Simulation summary

With DFT (r2SCAN), we obtain for cubic BiLiCs2F6 in No. 225 a mean atomic volume of 17.6 Å³ per atom.
With DFT (r2SCAN), we obtain for orthorhombic V3C2 in No. 71 a mean atomic volume of 10.4 Å³ per atom.
With hybrid DFT (HSE06), we obtain for trigonal Mg4Bi2O9 in No. 165 a mean atomic volume of 11.4 Å³ per atom.
Calculations on tetragonal Ga3CuP2Se2 in No. 115 with DFT (r2SCAN) yield a mean atomic volume of 21.0 Å³ per atom.